First-principles data

crystal  space group  case  functional  remark  result
Rh-Co-Ni-Al compound RhCoNiAl$_3$  P3m1  substitutional indium on the aluminum site (next to 6 Al, 3 Co, 2 Ni and 3 Rh), doped with 5.56% indium  DFT-PBEsol  doubtful  net μ$_{spin}$ per cell 3.245 Bohr magnetons
NaYIn$_2$I$_6$ (sodium yttrium indium iodide)  R3  neutral iodine monovacancy (site 1 of 2), calculated in a cell of 30 atoms  DFT-HSE06  -  calculated max. energy gap near E$_F$ 1.585 eV; calculated HOMO-LUMO energy gap ΔE$_{HL}$ 0.842 eV; net μ$_{spin}$ per cell 1 Bohr magnetons; highest spin moment of any atom 0.137 Bohr magnetons
BaVRuO6  P312  (11-20) surface, 5.1 Å film  DFT-PBEsol  not the ground state  electron affinity χ 4.9 eV
ZrSc$_3$N$_4$ (zirconium scandium nitride)  Pm$\bar{3}$m  substitutional carbon on the nitrogen site (next to 6 Sc), 1 out of 16  DFT (LDA)  doubtful  D(E) averaged from about 0.4 eV below to about 0.4 eV above E$_F$ 0.144 states/eV per atom
Ca$_3$IrIn$_3$Ge$_2$ (calcium iridium indium germanide)  P$\bar{6}$2m  (10$\bar{1}$0) slab, film thickness 19.0 Å  r²SCAN+SOC  doubtful: it includes the strain energy of another functional's geometry  surface formation energy 0.9 J/m2
ZnAs$_2$ (zinc arsenide)  P4$_3$2$_1$2  substitutional aluminum on the zinc site, 1 out of 16  DFT-PBEsol  -  energy of substitution 0.3 eV
(10$\bar{1}$0) Y$_3$As$_2$Bi surface  P$\bar{3}$m1  film thickness 3.6 Å  r²SCAN+SOC  -  electron affinity χ 3.8 eV
Nb$_2$Cr$_3$Si (niobium chromium silicide)  P6$_3$/mmc  substitutional arsenic on the silicon site, 1 out of 6  HISS  -  D(E) averaged from about 0.4 eV below to about 0.4 eV above E$_F$ 0.309 states/eV per atom